* IrNi (Pmmn, No. 59): AM05 (remark: without LO-TO splitting) highest phonon wavenumber at q = 0 (without LO–TO splitting) 265 cm^-1
* LiBS₂ (I4̄2d, No. 122): AFQMC cohesive energy 4.384 eV/atom
* HZnOF (Pnma, No. 62): hybrid DFT (HSE06) computed minimum vertical band gap 4.762 eV
* Sc₂TeSe (P6̄m2, No. 187): PET-OMAD-S (machine-learned potential) Hill shear modulus 39.67 GPa, E_Hill 101.4 GPa, elastic constant C11 111.0 GPa, elastic constant C12 35.32 GPa, elastic constant C13 73.99 GPa, elastic constant C33 122.1 GPa
* Pb2Mn2S3Te (Pm): HISS (remark: not the ground state; doubtful) direction-averaged hole mass m_h (harmonic mean) 0.532 mₑ
* MgHgZn₂Te₄ (P3m1, No. 156), -3% biaxial strain in the (0001) plane, other dimensions held: PET-OMat-S (machine-learned potential) energy difference ΔE with respect to the unstrained lattice 17.16 meV per atom, half-trace of the in-plane stress tensor (compression negative) -2.975 GPa
* MnAu2Ga (Fm-3m), on the lattice of MnCu2Ga: HSEsol (remark: without LO-TO splitting) highest phonon wavenumber at q = 0 (without LO–TO splitting) 277 cm^-1
* MgCuP (F4̄3m, No. 216): DFT (r2SCAN) atomic volume 16.2 Å3/atom
* In2Ga3BSb6 (Pmm2): DFT (r2SCAN) (remark: metallic, and in good metals electrons carry most of the heat; the lattice part leaves out scattering by electrons, so may be too high) frequency of the lowest Γ-point optical mode (negative values denote imaginary frequencies) 32.75 cm^-1, average lattice thermal conductivity at 300 K 8.592 W/(m K), average lattice thermal conductivity of the isotopically pure crystal at 300 K 8.707 W/(m K)
* R-Nb₂O₅, -3% uniaxial strain along [001], other dimensions held: DFT (PBEsol) energy difference ΔE with respect to the unstrained lattice 11.90 meV per atom, uniaxial stress (tension positive) -9.896 GPa
* fluorite-type PtAl₂, -2.4% uniaxial strain along [111]: DFT (r2SCAN) frequency of the lowest Γ-point optical mode (negative values denote imaginary frequencies) 238.2 cm^-1
* In₅P₄Sb (I4̄, No. 82): DFT (PBEsol) shear sound speed (polycrystalline) 2.415 km s⁻¹, Debye temperature from elastic constants 267.5 K